DFT results

Crystal  Symmetry  System  Method  Remark  Result
Nb2BAs  P6_3/mmc, hexagonal  -  optB88-vdW  -  density of states within about 0.4 eV of the Fermi energy 0.310 states/eV per atom
Pt6Ni5P  Immm, orthorhombic  -  PBEsol  -  density of states within about 0.4 eV of the Fermi energy 1.311 states/eV per atom; near-EF spin polarization -37.97 %; largest local magnetic moment (spin contribution) 0.676 μB
rock-salt TiC  Fm-3m, cubic  Cr_Ti center, 1 of 16 replaced  HSE06  -  density of states within about 0.4 eV of the Fermi energy 0.218 states/eV per atom
Ni2AgSn4  R-3m  Pt substituting for Ni, 1 in 8  HSE06  -  density of states within about 0.4 eV of the Fermi energy 0.289 states/eV per atom
Y2Rh3Si  P6_3/mmc, hexagonal  neutral V_Rh center, simulation box of 36 atoms  vdW-DF-C09  -  density of states within about 0.4 eV of the Fermi energy 0.537 states/eV per atom
TaS2  R-3m, rhombohedral  Te_S center (site 2 of 2), 1 of 16 replaced  r²SCAN+D3(BJ)  -  density of states within about 0.4 eV of the Fermi energy 0.446 states/eV per atom
SrLa2Rh9  R-3m, rhombohedral  neutral V_Rh center (site 1 of 3), simulation box of 36 atoms  r²SCAN+D3(BJ)-ATM+SOC  -  density of states within about 0.4 eV of the Fermi energy 0.977 states/eV per atom
MoN  P3m1, trigonal  Ti_Mo center, 1 of 18 replaced  r²SCAN+SOC  -  density of states within about 0.4 eV of the Fermi energy 0.518 states/eV per atom
NbW3Se4Te4  P3m1, trigonal  neutral W_Se center (site 2 of 4), simulation box of 36 atoms  BEEF-vdW  -  density of states within about 0.4 eV of the Fermi energy 0.362 states/eV per atom
ordered Zr1.5Ti1.5Au  Pmm2, orthorhombic  -  BEEF-vdW  -  density of states within about 0.4 eV of the Fermi energy 1.151 states/eV per atom
TaNbCo2Cu2  Cm  neutral Co-on-Nb antisite (next to 3 Co, 9 Cu, 1 Nb and 3 Ta), 36-atom cell  PBEsol  -  density of states within about 0.4 eV of the Fermi energy 1.120 states/eV per atom
MnRh2Ga4  P4/mmm, tetragonal  neutral Ga_Rh center (site 1 of 2), simulation box of 28 atoms  PBEsol  doubtful: the cells may be in different spin or electronic states, so their differences needn't come from the stated change  density of states within about 0.4 eV of the Fermi energy 0.447 states/eV per atom; M_tot per cell 0.000 μB; largest local magnetic moment (spin contribution) 0.000 μB
Ti2Rh9Zn  P4/mmm, tetragonal  neutral Ti_Zn center, simulation box of 48 atoms  r²SCAN+D3(BJ)-ATM  -  density of states within about 0.4 eV of the Fermi energy 0.825 states/eV per atom
ordered BaIn3.5Al0.5  C222, orthorhombic  -  MVS  -  density of states within about 0.4 eV of the Fermi energy 0.238 states/eV per atom
Ca3Cu2Ga9  C2/m, monoclinic  neutral V_Ga center (6-fold site), simulation box of 28 atoms  HSE06  -  density of states within about 0.4 eV of the Fermi energy 0.232 states/eV per atom
Co4Ni3Ag  P-4m2, tetragonal  -  r2SCAN  -  density of states within about 0.4 eV of the Fermi energy 0.933 states/eV per atom; near-EF spin polarization -70.22 %; largest local magnetic moment (spin contribution) 1.988 μB
Ti7MoC4  R3m  neutral C vacancy (next to 6 Ti), 24-atom cell  LDA  -  density of states within about 0.4 eV of the Fermi energy 0.820 states/eV per atom
MgRuIrSn  F-43m, cubic  -  LDA  -  density of states within about 0.4 eV of the Fermi energy 0.505 states/eV per atom
Fe3Ir  Fm-3m, cubic  neutral V_Fe center (next to 8 Fe), simulation box of 32 atoms  r2SCAN  -  density of states within about 0.4 eV of the Fermi energy 0.485 states/eV per atom; near-EF spin polarization -32.84 %; M_tot per cell 74.3 μB; largest local magnetic moment (spin contribution) 3.174 μB
Cr2In4Se7S  Cm, monoclinic  -  r2SCAN  -  density of states within about 0.4 eV of the Fermi energy 0.290 states/eV per atom; near-EF spin polarization 45.49 %; largest local magnetic moment (spin contribution) 3.479 μB; mixing enthalpy with respect to Imma CrIn2Se4 and Imma CrIn2S4 4.848 meV/atom
Nb4VRu  P4/mmm, tetragonal  Pt_Ru center, 1 of 4 replaced  r2SCAN  -  density of states within about 0.4 eV of the Fermi energy 0.917 states/eV per atom
CaCu2Zn2  I4/mmm, tetragonal  neutral Cu_i center, simulation box of 25 atoms  PBEsol  -  density of states within about 0.4 eV of the Fermi energy 0.430 states/eV per atom
Ru2Co  P-3m1, trigonal  Fe_Ru center, 1 of 18 replaced  PBEsol  -  density of states within about 0.4 eV of the Fermi energy 1.320 states/eV per atom; near-EF spin polarization -4.89 %; largest local magnetic moment (spin contribution) 1.934 μB
TaIr7  Fm-3m, cubic  neutral Ta_Ir center (next to 12 Ir), simulation box of 32 atoms  OFR2  -  density of states within about 0.4 eV of the Fermi energy 0.757 states/eV per atom
ScCu9Ga2  R-3m  In substituting for Ga, 1 in 8  GAM  -  density of states within about 0.4 eV of the Fermi energy 0.464 states/eV per atom
ordered Sn0.125Si0.875  P2_1/m, monoclinic  Al_Sn center, 25% Al substitution  r2SCAN  -  density of states within about 0.4 eV of the Fermi energy 0.065 states/eV per atom
VNbO4  I-4m2, tetragonal  N_O center (next to 1 Nb and 2 V), 1 of 20 replaced  PBEsol  doubtful: the average over energy may be far from the value at the Fermi level itself, and can even change the other way  density of states within about 0.4 eV of the Fermi energy 0.394 states/eV per atom
Ta6NbMo  Cmmm, orthorhombic  W_Mo center, 1 of 4 replaced  HISS  -  density of states within about 0.4 eV of the Fermi energy 0.926 states/eV per atom
MoPd12  Im-3, cubic  -  WC  -  density of states within about 0.4 eV of the Fermi energy 1.202 states/eV per atom
Ca2RhAgN  P4/mmm  neutral Ag-on-Rh antisite, 30-atom cell  r2SCAN  -  density of states within about 0.4 eV of the Fermi energy 0.368 states/eV per atom
Nb8CN3  P-3m1  -  HSE12  -  density of states within about 0.4 eV of the Fermi energy 0.308 states/eV per atom
Sc2ZrS3  P6_3/mmc, hexagonal  neutral V_S center (next to 3 Sc and 3 Zr), simulation box of 36 atoms  r2SCAN  -  density of states within about 0.4 eV of the Fermi energy 0.485 states/eV per atom